Computed values

## YIrGe in No. 62, (101) surface
r2SCAN meta-GGA results
work function: 2.97 eV

## BiCuSb14Te24 in Cm
r2SCAN+rVV10 results
net magnetic moment μ: 0.00 μB per atom

## Hf2ZrO in No. 9
r2SCAN meta-GGA results
K0: 152 GPa

## Pr3BiO6 in No. 148
HSE06 hybrid DFT results
mean atomic volume: 17.6 Å^3/atom